Simulation summary

When trigonal WMoN2 in P-3m1, No. 164 (+2% biaxial strain parallel to (0001), zero out-of-plane strain) is calculated with DFT (PBEsol), the average nearest-neighbor distance is 2.189 Å, the minimum first-shell coordination distance d_min of Mo is 2.200 Å and the distance from Mo to its farthest first-shell neighbor is 2.200 Å.

When rhombohedral MgZn4O5 in R3m, No. 160 (same cell size and shape as CdZn4O5) is calculated with DFT (PBE), the average nearest-neighbor distance is 2.046 Å and the mean distance d_avg of the 4 nearest atoms from the Mg site is 2.036 Å.

We ran DFT (PBEsol) on tetragonal BaPdNiAs2 in I-4m2, No. 119 (+1% biaxial strain parallel to (110), zero out-of-plane strain) and found that its average nearest-neighbor distance is 2.644 Å, its minimum first-shell coordination distance d_min of As is 2.443 Å and its distance from As to its farthest first-shell neighbor is 2.443 Å.

We ran rev-vdW-DF2 on orthorhombic WMo3Te8 in Imm2, No. 44 (+2.4% strain along the [010] axis, no transverse cell relaxation) and found that its average nearest-neighbor distance is 2.734 Å, its minimum first-shell coordination distance d_min of W is 2.736 Å and its distance from W to its farthest first-shell neighbor is 2.738 Å.

We ran PBE+D3(BJ) on trigonal SnSSe in P3m1, No. 156 (+2.4% strain along the [1-100] axis, no transverse cell relaxation) and found that its average nearest-neighbor distance is 2.655 Å, its minimum first-shell coordination distance d_min of S is 2.607 Å and its distance from S to its farthest first-shell neighbor is 2.650 Å.

We ran DFT (PBEsol) on tetragonal Hf3ZrC4 in P4/mmm, No. 123 (same cell size and shape as Hf3TiC4) and found that its average nearest-neighbor distance is 2.259 Å and its mean distance d_avg of the 6 nearest atoms from the Zr site is 2.275 Å.

When HfVMo2N4 in Pmm2 (on the lattice of HfZrMo2N4) is calculated with DFT (r2SCAN), the average nearest-neighbor distance is 2.183 Å and the mean distance d_avg of the 6 nearest atoms from the V site is 2.168 Å.

When Hg2P3Cl in C2/c (+1.6% uniaxial strain along [100], other dimensions held) is calculated with DFT (PBEsol), the average nearest-neighbor distance is 2.423 Å, the minimum first-shell coordination distance d_min of Hg is 2.471 Å and the distance from Hg to its farthest first-shell neighbor is 2.483 Å.